Calculated properties

Crystal; System; Method; Remark; net per-cycle Ir growth at 100 °C [atoms/nm²]; net per-cycle Ir growth at 300 °C [atoms/nm²]; net per-cycle Ir growth at 400 °C [atoms/nm²]
thermal ALD of iridium films on Ir(111) from Ir(CH₂CHCH₂)(CO)₃, with CH₃CH₂OH as the second reactant; doses: 10 Pa for 2 s then 100 Pa for 10 s, with 5 s purges; a mean-field microkinetic model on rev-vdW-DF2 (worse than guessing on published processes); "this model missed its lab check; the model has no sink for the precursor's carbon, so any that stays limits growth; by-products leave only because the model's crowding weakens their binding; unlimited, CVD-like growth from an endless supply of gas, with solid C favoured"; 2.8; 12; 1300